Simulation summary

Ti2GaN MAX phase, substitutional W impurity at the Ti site, substitution level 1/16 | GGA-PBEsol | substitution energy: 2.20 eV
Hf2TiNi (space group P4/mmm) | TM | density of states within about 0.2 eV of the Fermi level: 1.125 states/eV per atom | mean Fermi velocity: 2.611 10⁵ m/s
rhombohedral Sc4Ir2Rh (space group R-3m), (10-11) facet, 7.6 Å thick film | GGA-PBEsol | surface energy: 1.81 J/m²
Ta2WSi2 (space group P4/mbm), (101) surface, 12.4 Å film | HISS (remark: doubtful: it includes the strain energy of another functional's geometry) | surface energy: 2.73 J/m²